Calculated properties

## SmRu2Ge2 in I4/mmm, (100) surface, 4.2 Å film
PBEsol results
remark: doubtful
calculated E_gap: 0.0 eV

## Ge2AlTaO6 in R3, rhombohedral, two-dimensional crystal, 1 monolayer
HSE06 results
calculated E_gap: 3.9 eV

## Zn2SnSiN4(110) surface in Pmn21, orthorhombic, 8.4 Å thick
PBEsol results
IP: 4.8 eV

## In2SSeTe in Cm, monoclinic, two-dimensional crystal, 3-layer-thick film
rVV10 results
cleavage energy: 0.3 J/m^2

## AgAl5 in P3m1, trigonal, Ge incorporated on the Al sublattice (GeAl) (site 6 of 10), sublattice concentration 1/40
r²SCAN results
lattice parameter a: 2.853 Å
lattice constant c: 27.62 Å
change in average atomic volume: 0.218 %

## Ti2TaMoPt4Al8 in Fmm2
LAK results
density of electronic states g(E) within roughly 0.4 eV on either side of the Fermi level: 0.611 states/eV per atom

## YRhBC in P4/nmm, tetragonal, neutral antisite C on the B sublattice (CB), 32-atom supercell
r²SCAN results
density of electronic states g(E) within roughly 0.4 eV on either side of the Fermi level: 0.381 states/eV per atom

## La3P2S(11-20) surface in P-3m1, trigonal, 4.2 Å thick
WC results
density of electronic states g(E) within roughly 0.2 eV on either side of the Fermi level: 0.369 states/eV per atom

## Au3Cu7(100) surface in C2/m, monoclinic, 6.6 Å thick
HSEsol results
calculated E_gap: 0.0 eV

## Ti4MoBi in C2/m, (010) surface, 6.8 Å film
LDA results
remark: doubtful: it includes the strain energy of another functional's geometry
E_surf: 2.1 J/m^2

## InGaAl3P5 in R3m, rhombohedral
PET-OMat-S (machine-learned potential) results
ΔHf: -0.5 eV per atom

## Au9Cu in P2/m, monoclinic
PBEsol results
volume per atom: 17 Å^3/atom

## Hf2Zr2Nb3N7 in C2/m, monoclinic
PBEsol results
remark: without LO-TO splitting
highest phonon wavenumber at q = 0 (without LO–TO splitting): 611 cm⁻¹

## Rb3Mn2Br7 in I4/mmm, tetragonal, neutral vacant Mn site (VMn), 24-atom supercell
PBEsol+SOC results
remark: not the ground state
net spin magnetization integrated over the cell: 13.01 μ_B
largest atomic spin magnetic moment: 4.127 μ_B
largest orbital moment magnitude on any atom: 0.048 μ_B

## MnCl2Br2 in P-1, triclinic
r²SCAN results
largest atomic spin magnetic moment: 3.036 μ_B

## LaCuS2 in Pnma, orthorhombic
LDA results
remark: doubtful: it includes the strain energy of another functional's geometry
ΔHf: -1.5 eV per atom

## CuAlSSe in I212121, orthorhombic
HSE06 results
calculated largest energy gap near the Fermi level: 2.635 eV
calculated ε(lowest unoccupied) − ε(highest occupied): 2.635 eV

## Ga4Al2P3Sb3 in Pm, monoclinic, neutral vacant Sb site (VSb) (next to 1 Al and 3 Ga), relative to the pure elements, supercell of 24 atoms
HSE06 results
remark: doubtful: it includes the strain energy of another functional's geometry
energy of formation: 2.9 eV

## La5As4Bi in I4/mmm, tetragonal
r²SCAN results
density of electronic states g(E) within roughly 0.2 eV on either side of the Fermi level: 0.058 states/eV per atom

## Hf2ZrIrAu2Al3 in Amm2, orthorhombic
r²SCAN results
density of electronic states g(E) within roughly 0.4 eV on either side of the Fermi level: 0.484 states/eV per atom

## Li2NiO3 in C2/m, (010) surface, 4.2 Å film
r²SCAN results
remark: doubtful
CBM depth below vacuum: 5.5 eV

## La2AuGe in P21/m, monoclinic, neutral antisite La on the Au sublattice (LaAu), 32-atom supercell
r²SCAN results
density of electronic states g(E) within roughly 0.4 eV on either side of the Fermi level: 0.839 states/eV per atom

## Nb2WS4Se2 in Cm, monoclinic
r2SCAN+D3(BJ) results
mean spacing of neighbouring layers: 6.188 Å

## Gd3Ni3Al2Ga in Amm2, orthorhombic
SevenNet-0 (machine-learned potential) results
volume per atom: 18 Å^3/atom